Computed values

Task: estimate the DFT (PBE) result for CrFe₃Ge₂Mn₂ in R3m.
Answer: net moment 0.14 μB per atom

Task: estimate the DFT (PBE) result for V3Zn3B in Fd-3m.
Answer: energy of formation -0.13 eV per atom

Task: estimate the HSE06@PBE result for AlGaN₂ in P3m1 (+3.6% uniaxial strain along [1-100], other dimensions held).
Answer: calculated smallest direct gap 3.530 eV

Task: estimate the DFT (PBEsol) result for tetragonal O₃PbTi in P4mm (+3% biaxial strain in the (001) plane, other dimensions held).
Answer: mean distance to the nearest neighbour 2.013 Å, shortest distance from Pb to its first shell of neighbours 2.506 Å and longest distance from Pb to its first shell of neighbours 2.881 Å

Q: What does SevenNet-0 (machine-learned potential) give for Ag₂Au₂OSe in Amm2 (remark: without LO-TO splitting)?
A: The top optical phonon is 487 cm⁻¹.

Task: estimate the EAM (force field) result for CoMo₃ in P4/mmm.
Answer: elastic constant C44 103.1 GPa, Poisson's ratio (Hill average) 0.289, longitudinal speed of sound in a polycrystal 5.857 km/s, transverse speed of sound in a polycrystal 3.191 km/s and elastic Debye temperature 430.8 K

Q: What does DFT (PBEsol) give for MoSi₆W₂ in C2/m (-1% biaxial strain in the (001) plane)?
A: The lattice constant a is 11.85 Å, the lattice constant b is 4.484 Å, the lattice constant c is 4.537 Å, the density is 8.860 g/cm³, the mean distance to the nearest neighbour is 2.582 Å and the shortest distance from W to its first shell of neighbours is 2.584 Å.

Task: estimate the DFT (PBE) result for a freestanding sheet of CdCl₄Mn (+2% uniaxial strain in its plane, at right angles to a shortest lattice vector, other dimensions held) (remark: doubtful).
Answer: hole mass (harmonic mean over directions) 1.442 m_e